When Si-terminated MnP-type NiSi(001) under a thin melt-quenched Al2O3 layer (layer of 49 atoms per nm², mean of 2 samples, cut with its top layer 0.59 Å above the next (Ni) layer, 103 Å² surface cell) is calculated with PBEsol + Boltzmann transport (remark: the same calculation in r2SCAN missed its lab check on pure metals; a learned potential made the layer; the bare face reconstructs in this cell), the diffuseness 1 - p of electron scattering (share of drift momentum lost, 0 if specular) is 0.723, the added resistivity times thickness per surface of a thick film (averaged over current directions) is 12.54 μΩ cm nm, the added resistivity times thickness per surface of a thick film (current along [010]) is 18.58 μΩ cm nm and the added resistivity times thickness per surface of a thick film (current along [100]) is 6.45 μΩ cm nm.

We ran LAK + Boltzmann transport on the (110) face of bcc molybdenum carrying 8.0 H atoms/nm² annealed from a random as-deposited configuration (mean of 2 samples, 112 Å² surface cell) (remark: the same calculation in r2SCAN missed its lab check) and found that its diffuseness 1 - p of electron scattering (share of drift momentum lost, 0 if specular) is 0.344, its added resistivity times thickness per surface of a thick film (averaged over current directions) is 3.75 μΩ cm nm, its added resistivity times thickness per surface of a thick film (current along [001]) is 3.74 μΩ cm nm and its added resistivity times thickness per surface of a thick film (current along [1-10]) is 3.75 μΩ cm nm.

We ran PBEsol + Boltzmann transport on hcp Ru(10-11) with a flat, clean surface (cut with its top layer 1.71 Å above the next, primitive surface cell) (remark: the same calculation in r2SCAN missed its lab check) and found that its diffuseness 1 - p of electron scattering (share of drift momentum lost, 0 if specular) is 0.434, its added resistivity times thickness per surface of a thick film (averaged over current directions) is 3.93 μΩ cm nm, its added resistivity times thickness per surface of a thick film (current along [1-210]) is 3.69 μΩ cm nm, its added resistivity times thickness per surface of a thick film (current along [10-1-2]) is 4.17 μΩ cm nm, its diffuseness 1 - p of electron scattering (share of drift momentum lost, 0 if specular) (before relaxation) is 0.466 and its added resistivity times thickness per surface of a thick film (if it were fully diffuse) is 9.05 μΩ cm nm.

When fcc Ir(111) with one adsorbed Ir atom per cell (102 Å² surface cell) is calculated with LAK + Boltzmann transport (remark: the same calculation in r2SCAN missed its lab check), the diffuseness 1 - p of electron scattering (share of drift momentum lost, 0 if specular) is 0.726, the added resistivity times thickness per surface of a thick film is 4.29 μΩ cm nm, the diffuse-scattering cross-section per defect is 25.4 Å² and the rise in resistivity times thickness over the clean surface's, scaled to one defect per nm² is 1.50 μΩ cm nm.